Compound & Case & Method & Remark & Result \\
\hline
amorphous In-Ga oxide (In:Ga = 1:1) & O atom (bonded to 1 In and 2 Ga; 2.83 Å from the defect) at interstitial H (charge +1; as a hydroxyl; nearest metals In at 2.7 Å, Ga at 2.7 Å, In at 2.7 Å, Ga at 2.8 Å and In at 2.9 Å) & r²SCAN & not checked against measurements; a learned potential made the glass; includes a lasting rearrangement of the glass; without the cell's charged background, about 0.2 eV higher per unit of positive charge; with the core hole its sign may differ & initial-state O 1s binding-energy shift (relative to its element's mean in the defect-free film) 0.46 eV; initial-state O 1s binding-energy shift (relative to the same atom without the defect) 0.03 eV \\
V_O near the interfaces of SiO2 on the two polar faces of 4H-SiC & amorphous SiO2 on 4H-SiC(000-1) (C face), interface no. 2, 3.8 Å from the interface into the SiO2, site with 2 Si nearest neighbours & r²SCAN & one site in one model; a metastable level in HSE06; the same calculation in HSE06 missed its lab check & transition level above valence band of 4H-SiC (+2/+1) 1.55 eV; transition level above valence band of 4H-SiC (+1/0) 0.34 eV \\